Computed values

Crystal  Symmetry  System  Functional  Remark  ²⁹Si Fermi contact term [MHz]  Anisotropic ²⁹Si hyperfine constant b (A∥ = a + 2b) [MHz]
Si  -  Sn–Ni complex (Sn_Si–Ni_i), charge +1, spin 1/2, about Cs symmetry, nucleus: Si with 4 Si at 2.34 to 2.37 Å, 4.46 Å from the atom with the most spin, mean of 2 alike  DD-PBE0 on HSE06 geometries  sensitive to the k-mesh; the isotropic part lacks core polarization  -3.25  -2.68
4H-SiC  P63mc  Ti on Si's site next to interstitial N, 4H polytype, charge 0, spin 1/2, on the quasi-cubic site of Si, about Cs symmetry, nucleus: Si with 4 C at 1.85 to 1.89 Å, 2.65 Å from the atom with the most spin, mean of 2 alike  hybrid DFT (HSE06)  the isotropic part lacks core polarization  -92.4  -14.4
alpha-quartz SiO2  P3221, #154  C–K complex (C_O–K_i), charge +1, spin 1, about C1 symmetry, nucleus: Si with 3 O at 1.59 to 1.63 Å and 1 C at 1.82 Å, 1.82 Å from the atom with the most spin  hybrid DFT (HSE06)  the isotropic part lacks core polarization  30.8  1.58
beta-Si3N4  -  C–Mg complex (C_N–Mg_Si), charge 0, spin 1/2, on the N site with 3 Si at a mean 1.73 Å, about C1 symmetry, nucleus: Si with 4 N at 1.63 to 1.99 Å, 2.9 Å from the atom with the most spin  DD-PBE0 on HSE06 geometries  the isotropic part lacks core polarization  -30.8  -4.06
zircon (ZrSiO4)  -  oxygen divacancy (v_O–v_O), charge -3, spin 1/2, about C1 symmetry, nucleus: Si with 3 O at 1.70 to 1.73 Å, 2.75 Å from the atom with the most spin  hybrid DFT (HSE06)  the isotropic part lacks core polarization  61.0  -6.49
zinc-blende SiGe  F-43m, #216  Zn on the Si site, an ordered alloy, charge -1, spin 1/2, about Cs symmetry, nucleus: Si with 4 Ge at 2.40 to 2.41 Å, 6.05 Å from the atom with the most spin, mean of 2 alike  hybrid DFT (HSE06)  probably depends on the cell's size; the isotropic part lacks core polarization  -9.91  -4.29